r2SCAN + Boltzmann transport with a constant mean free path predicts that L12 lanthanum tristannide (r2SCAN structure) (remark: this method missed its lab check) has a 1/(e·abs(mean R_H)) at 295 K of 6.57 ×10²² cm⁻³ and a μ_H/λ at 295 K (mean free path λ in nm) of 0.995 cm²/Vs.
PBEsol ΔSCF on r2SCAN+rVV10 geometries gives an N atom (bonded to H and 2 C, and to Rh of the surface) of intact adsorbed HNMe2 on bare Rh(111) (coverage 1.01 per nm²) (remark: not checked against measurements) a core-level N 1s binding-energy shift (relative to N bonded to H and 2 C in gaseous HNMe2, after adding the adsorbate-free surface's work function) of 0.24 eV.
ωB97M-V//ωB97X-D3(BJ) predicts that gaseous OsH4 (name: osmium tetrahydride) has a weight of Os-centered 5d orbitals in the vertical-ionization hole orbital of 100 % and an rms radius of the hole orbital for vertical ionization of 1.1 Å.
r2SCAN+rVV10//rev-vdW-DF2 predicts that SiHCH₃(ads) → SiCH₃(ads) + H(ads) on the Co(0001) surface (remark: the same calculation in rev-vdW-DF2 missed its lab check) has a transition-state energy relative to the adsorbed reactant of 0.00 eV.
r2SCAN with spin–orbit coupling predicts that CuHfSi (Pnma, No. 62) (r2SCAN structure, axes b < a < c) has an average carrier speed at the Fermi level of 4.13 ×10⁵ m/s.
DFT (LDA) gives La-substituted Al₀.₈₃Sc₀.₁₇N in the layered hexagonal phase, kept flat, with La at 2.08% cation-site occupancy (stress-free, one quasi-random Al39Sc8LaN48 cell) (remark: the same calculation in HSE06 missed its lab check) a theoretical band gap (counting any defect levels) of 2.10 eV.
HSE06 on r2SCAN+rVV10 geometries predicts that N in place of O at the 180° domain wall on (100) in polar orthorhombic (Pca21) Hf0.5Zr0.5O2 (with the tetragonal pattern reversed and the polar layers in register, cations ordered in planes that alternate along c, charge -1, defect at (0.25, 0.25, 0.25) of the non-polar parent's cell, 4-fold O site, one defect per 51 Å² of wall, wall moving with oxygen crossing the cation plane) (remark: not checked against measurements; a lower state, in which the wall leaves or distant rows reverse, isn't counted; uncorrected for its images' field, which can attract the wall) has an energy barrier for the domain wall to step through the defect in the easier direction of 0.035 eV and a barrier to the wall stepping through the defect in the less favourable direction of 0.177 eV.
r2SCAN+rVV10 predicts that a w-Al₀.₆₇Sc₀.₃₃N(0001) capacitor (Al(111) electrodes, shorted, V = 0) (8 cation planes thick, ordered alloy with zigzag chains of the rarer cation, fcc Al strained to fit the film, abrupt single-domain model, with 1/3 N added for each outermost cation at its top interface, polarized away from the top interface) (remark: not checked against measurements; an electrode reconstructed) has a zero-field surface-normal polarization of the local structure at mid-thickness (layered hexagonal P6₃/mmc phase taken as P = 0) of 108.0 μC/cm², an electric flux density D at mid-thickness of the film of 108.9 μC/cm² and a perpendicular strain ε_⊥ at the centre of the film, measured from bulk with the same in-plane lattice of 0.1 %.